DFT results

crystal; symmetry; functional; result
tetragonal Cl4 Cs1 Rb2 Tl1; I4/mmm, No. 139; HSE06; computed band-gap energy 4.83 eV
RuAgGaAl; F-43m; PBEsol; "electronic density of states near the Fermi level (within about 0.2 eV) 0.486 states/eV per atom; Fermi-surface average of v_F 6.236 10⁵ m/s; Hill-averaged shear modulus G_H 33.61 GPa; aggregate Young's modulus Y (VRH) 94.35 GPa; elastic stiffness c11 172.4 GPa; elastic stiffness c12 158.8 GPa"
tetragonal B4 Bi1 P2 Sb1; P-4m2, No. 115; PET-OMat-S (machine-learned potential); formation enthalpy 0.27 eV atom⁻¹
orthorhombic Hf1 N4 Nb3; Pmm2, No. 25; LDA; electronic density of states near the Fermi level (within about 0.2 eV) 0.374 states/eV per atom